| crystal | space group | system | method | remark | result |
|---|---|---|---|---|---|
| gaseous Ru(allyl)I(CO)3⁺ | - | doublet, cation of: (allyl)tricarbonyliodoruthenium | ωB97X-D3(BJ) | - | shortest centre–ligand Ru–C bond distance 1.965 Å; longest center-to-ligand Ru–C distance 2.273 Å; Ru–I distance 2.562 Å; min ∠C-Ru-C 90 deg; maximum C–Ru–C valence angle 173 deg; smallest carbon–ruthenium–iodine angle 86 deg |
| isolated neutral S–Rh atom pair | - | head-on approach along the lowest potential curve found, at the stated c.m. energy | scalar-relativistic PBE0 | not checked against measurements | minimum interatomic separation R_min in a collision at 1000 eV 0.547 Å; minimum interatomic separation R_min in a collision at 3000 eV 0.3745 Å |
| hydroxylated monoclinic HfO2(001), with 7.6 bridging OH per nm² | - | reaction O-H* + Sn(NMe2)4 → O-Sn(NMe2)3* + HNMe2 (first ligand exchange), 1.06 nm² cell | ωB97M-V//r²SCAN+rVV10 | not checked against measurements | adsorption energy of the reactant before it reacts (negative values mean binding) -2.09 eV; ΔE_rxn from the separated reactants to the separated products -1.66 eV; E(separated products, best site found) − E(separated reactants) -2.35 eV; ΔE_rxn from the separated reactants to the adsorbed products, prior to desorption -2.26 eV; product desorption energy 0.59 eV |
| CF2 on OH/H-terminated Ge(100)-(2×1), one of each per dimer, with the OH groups all on one side of the dimer row | - | molecular adsorption, coverage 0.78 nm⁻² | r²SCAN+rVV10 | at best metastable, as a reacted form is lower in r2SCAN+rVV10 | net atoms-in-molecules (Bader) charge on the adsorbate -0.01 e; vacuum level shift upon adsorption 0.01 eV |
| gaseous CuCl(PMe3) | - | name: chloro(trimethylphosphine)copper | PBE0-D3(BJ)//ωB97X-D3(BJ) | not checked against measurements; the ion is at best metastable | anion vertical electron detachment energy (VEDE) 0.38 eV |
| gas-phase reaction TiCpMe3 → TiCpMe2 + Me | - | - | CCSD(T)//PBE0-D3(BJ) | - | bond dissociation enthalpy, ΔH_298 242.3 kJ/mol |
| InGaZnO4 (R3m) containing 3.1×10²¹ cm⁻³ of Sc_Zn defects (25% of Zn sites) | - | host crystal with unmixed Ga and Zn layers at its undoped r2SCAN lattice constants, regularly spaced neutral dopants, without spin-orbit effects | HSE06 on r²SCAN geometries | not checked against measurements; the valence band edge is ill-defined | ΔE on doping of the lowest split VBM level -0.898 eV; spectral weight of the lowest sublevel of the split valence band edge 26 %; doping-induced shift of the second-lowest VBM-derived level -0.715 eV; spectral weight w of the second-lowest-lying state split from the VB edge 13 %; shift on doping of the third-lowest level into which the valence band edge splits -0.347 eV; spectral weight of the third-lowest level into which the valence band edge splits 29 % |
| the aqueous cleavage of the Si-O bond of Si(CH=CH2)(OH)2-OSiH3 (a cluster model of a low-k film or a silane's monolayer) by HF | - | 3 further explicit waters, etchant at 1 mol/L, associative path | LC-ωPBE-D3(BJ)/SMD//B3LYP-D4 | this method missed its lab check; the change with temperature is unreliable | log10 of the pseudo-first-order Eyring rate constant per bond in s⁻¹ at 80 °C and 1 mol/L etchant 3.2 |
| reaction of adsorbed WCl6 with adsorbed SiH3 to form adsorbed WCl5 and SiH3Cl on W(110) | - | - | RPBE//rev-vdW-DF2 | close to its periodic image, so may depend on the cell's size; only an estimate, as no saddle converged; further bonds break past the saddle | E_TS − E_IS, with the reactants adsorbed separately as the initial state 0.63 eV |
| AlN(0001) with 0.75 ML NH2 and 0.25 ML NH3 on the top-layer Al sites | - | etch step *Al + *NH2 + HI(g) → *Al-I + NH3(g) (HI turning NH2 into NH3), A_cell = 1.00 nm² | HSE06-D3(BJ)//r²SCAN+rVV10 | not checked against measurements; the polar slab has an unscreened field | E(separated products) − E(separated reactants) at the best site found -0.63 eV; ΔE (separated reactants → adsorbed products) -0.57 eV |
| 3C-SiC | F-43m | Se on C's site, charge +1, 1 unpaired electron, no free-carrier scattering, 1e20 defects/cm³ | HSE06 (partly with r²SCAN force constants) + T-matrix and Boltzmann transport | the same calculation in r2SCAN missed its lab check on dopants that give free carriers; the defect's scattering is probably a little low; leaves out scattering by the defect's spin or reorientation; may not be converged in the phonon mesh | lattice contribution to the thermal conductivity at 200 K 306 W/(m K); lattice contribution to the thermal conductivity at 400 K 176 W/(m K); lattice contribution to the thermal conductivity at 600 K 127 W/(m K) |
| amorphous multicomponent oxide with In, Ga and Zn cations in a mole ratio of 2:2:1 | - | O atom (bonded to 1 In, 1 Ga and 1 Zn at 1.81 to 2.11 Å), no defects, quench #3 | DFT (r2SCAN) | such values missed their lab check; a learned potential made the glass | NQCC C_Q for ¹⁷O 4.60 MHz; quadrupolar asymmetry parameter η_Q 0.81 |
| clean Si(001)-(2×1) surface | - | band of the bend of SiH bonded to two Cl and Si (the higher in wavenumber of 2 such; one mode per cell) at the reacting site after the step SiH2Cl2(g) → SiHCl2* + H* (at the two atoms of one dimer (bare Si and bare Si)), 2.4 nm² per periodic cell | r²SCAN+rVV10 | the product may have lower forms | harmonic wavenumber 780 cm^-1 |
| bare Ru(0001) surface | - | surface Ru atom (bonded to 9 Ru, and to C of the adsorbate; level with the adsorbate-free surface's top heavy atom; one of 2 alike) beside intact adsorbed hexafluorobutadiene, surface coverage 0.99 nm⁻² | r²SCAN+rVV10 | - | lower end of the Ru–Ru bond-length range 2.59 Å; longest Ru–Ru bond 2.75 Å; interatomic distance of the Ru-C bond (substrate to adsorbate) 2.15 Å |
| the gas-phase dissociation tBuNHNH2 → CH3C(CH2)(CH3)NHNH2 + H | - | parent molecule: tert-butylhydrazine | CCSD(T)//ωB97X-D3(BJ) | not checked against measurements | ΔE_diss(0 K) 4.31 eV |
| bond cleavage in isolated HONO⁻ giving NO + OH⁻ | - | parent molecule: nitrous acid | ωB97M-V//ωB97X-D3(BJ) | not checked against measurements | dissociation energy D_0 0.70 eV |